| Crystal | Space group | Case | measured | Functional | Remark | Result |
|---|---|---|---|---|---|---|
| PbSrHf2O6 | P4mm | - | - | PBE | - | formation energy from the elements -2.89 eV per atom |
| intermetallic HfCo6Zn5Ga | #187 | - | - | PBE | - | magnetic moment per atom 0.00 Bohr magnetons per atom |
| MgLiSn | F-43m | - | - | PBE | - | elastic stiffness c44 14.79 GPa; Poisson's ratio (Hill) 0.327; vL (polycrystal) 3.695 km s⁻¹; vt (polycrystal) 1.875 km s⁻¹; ΘD (elastic) 222.9 K |
| TaSbO5 | #107 | - | - | PBE | - | cell parameter a 5.323 angstrom; lattice parameter c 9.296 angstrom; density ρ 4.825 g/cm³; mean NN distance 1.908 angstrom; min. Ta–1NN distance 1.869 angstrom; maximum distance from Ta to its first-shell neighbors 1.935 angstrom |
| GeBi2Sb2Te7 | #164 | -3% [11-20] uniaxial strain | - | rev-vdW-DF2 | - | mean ε_trans 0.992 % |
| Zr2HfSnTe8 (zirconium hafnium tin telluride) | - | atomically thin sheet, biaxial in-plane strain ε = -0.8% | - | MACE-MPA-0 (machine-learned potential) | - | strain energy 0.848 meV atom⁻¹; mean in-plane stress (σxx + σyy)/2 (negative in compression) -0.353 N/m |
| InBPAs | #160 | - | - | r²SCAN | - | computed Eg (direct) 0.328 eV |
| Ga2AlSb3 (gallium aluminum antimonide) | #8 | - | - | rSCAN | doubtful: it includes the strain energy of another functional's geometry | formation energy from the elements -0.26 eV per atom |
| hexagonal NiMnGe | #194 | ε_biax = -2% in the (0001) plane | - | LDA | - | magnetic moment per atom 0.84 Bohr magnetons per atom |
| Co2Ag2Al3 | Cm | +2% uniaxial strain along [001] | - | PBE | - | cell parameter a 11.40 angstrom; unit cell dimension b 2.840 angstrom; lattice parameter c 6.947 angstrom; density ρ 6.633 g/cm³; mean NN distance 2.493 angstrom; min. Ag–1NN distance 2.593 angstrom |
| Na6S5O | #157 | ε_biax = +1.2% in the (0001) plane | - | PET-OMAD-S (machine-learned potential) | - | mean atomic volume 21.1 Å^3/atom |
| KLaHfO4 (potassium lanthanum hafnium oxide) | #129 | keeping the KLaTiO4 lattice | - | mBJ | - | computed band gap 4.35 eV |
| In6WO12 (indium tungsten oxide) | #148 | - | - | rev-vdW-DF2 | - | computed Eg (direct) 2.131 eV |
| W3CrP8 (tungsten chromium phosphide) | #8 | - | - | PBE | - | formation energy from the elements -0.39 eV per atom |
| BiTaO4 | P-4m2 | - | BiTaO4 (phase not stated): density = 9.149 g/cm³ (from XRD lattice parameters) | PBE | - | density ρ 9.840 g/cm³; mean NN distance 2.140 angstrom; cell parameter a 3.611 angstrom; lattice parameter c 5.874 angstrom; mean Ta-site bond distance (CN = 4) 2.006 angstrom |
| α-Co | #194 | at p = 10 GPa | Co (P63/mmc) at ambient pressure: ordered moment = 1.72 μB (for Co, 0 K, neutron diffraction) | PBEsol | - | electronic density of states near the Fermi level (within about 0.2 eV) 0.824 states/eV per atom; DOS spin polarization near EF -57.47 %; largest local spin magnetic moment μ_spin 1.607 Bohr magnetons |
| 2H-WSSe | P63mc | +5.4% shear strain between [0001] and [11-20] | - | PBE+D3(BJ) | - | strain energy 3.576 meV atom⁻¹; shear stress component 1.043 GPa |
| KVO2 | P4/mmm | - | - | PBEsol | - | electronic density of states near the Fermi level (within about 0.2 eV) 0.682 states/eV per atom; average vF 1.854 10⁵ m/s; DOS spin polarization near EF 99.88 %; largest local spin magnetic moment μ_spin 1.987 Bohr magnetons |
| WTiV2O8 | Pm | - | - | PBE | - | formation energy from the elements -2.44 eV per atom |
| NaHTa2O6 | R3 | - | - | PBE0@PBE | - | computed band gap 6.16 eV |
| Hf3ZrSe7Te | - | sheet, +1.2% biaxial strain in its plane | - | PBE | - | VBM depth below vacuum 5.10 eV |
| intermetallic MnAu | #12 | - | - | PBE | - | magnetic moment per atom 0.00 Bohr magnetons per atom |
| CsYO2 (cesium yttrium oxide) | #99 | - | - | LDA | - | mean atomic volume 20.1 Å^3/atom |
| zinc-blende ZnSe | #216 | under biaxial strain of +1% in the (001) plane, other dimensions fixed | unstrained ZnSe (F-43m): band gap = 2.69 eV | PBEsol | - | computed band gap 1.13 eV |
| SiGe | #11 | ε_biax = -1.2% in the (001) plane | - | CHGNet 0.3.0 (machine-learned potential) | - | lowest ω_opt(Γ) (< 0 if imaginary) 27.11 cm^-1 |
| AlInPAs | #160 | ε_biax = -1% in the (0001) plane | - | LDA | - | hole eff. mass (directional harmonic avg.) 0.157 m₀; strain energy 2.234 meV atom⁻¹; average in-plane normal stress (+ tensile, − compressive) -1.542 GPa |
| SnSiO4 | C2 | - | - | PBE | - | mean atomic volume 18.5 Å^3/atom |
| rutile GeO2 | #136 | ε_biax = -0.5% in the (001) plane | - | PBEsol | - | relative change in the (001) interplanar spacing 0.309 % |
| GeAs2S2Te2 | #119 | keeping the GeSb2S2Te2 lattice | - | LDA | - | electronic density of states near the Fermi level (within about 0.2 eV) 0.616 states/eV per atom |
| intermetallic PtNiAl | #156 | - | - | PET-OMat-S (machine-learned potential) | - | B0 172 GPa |
| InGaTe2 (indium gallium telluride) | #140 | ε_biax = +3.6% in the (001) plane | - | CHGNet 0.3.0 (machine-learned potential) | - | lowest ω_opt(Γ) (< 0 if imaginary) -27.64 cm^-1 |
| Sn2Si3Ge5 | #8 | - | - | PET-OMAD-S (machine-learned potential) | - | formation energy from the elements 0.06 eV per atom |